Computed values

Within r2SCAN, N-doped Si₃Ge (P-4m2, 0.694% of Si sites substituted, 2.5×10²⁰ cm⁻³) (ordered alloy, periodic neutral doping, site next to 4 Si atoms, host r2SCAN lattice, single mirror plane at the site, without spin-orbit coupling) (remark: not checked against measurements) is found to have an Ec(0.33 of Γ→Z) − E_CBM in the undoped host of 0.189 eV and a shift on doping of the conduction valley located 0.33 of the way from Γ to Z relative to the conduction band minimum of 0.022 eV.
Within TASK on r2SCAN geometries, N-doped Si₃Ge (P-4m2, 0.521% of Si sites substituted, 1.9×10²⁰ cm⁻³) (ordered alloy, periodic neutral doping, site next to 4 Si atoms, host r2SCAN lattice, single mirror plane at the site, without spin-orbit coupling) (remark: not checked against measurements) is found to have an Ec(0.33 of Γ→Z) − E_CBM in the undoped host of 0.254 eV.
Within LAK on r2SCAN geometries, N-doped Si₃Ge (P-4m2, 3.12% of Ge sites substituted, 3.8×10²⁰ cm⁻³) (ordered-alloy crystal, periodically repeated neutral dopant, fixed undoped r2SCAN cell, mirror-only (m) site, no spin–orbit coupling) (remark: not checked against measurements; another form is close in energy, and other methods may prefer it) is found to have an Ec(0.33 of Γ→Z) − E_CBM in the undoped host of 0.156 eV.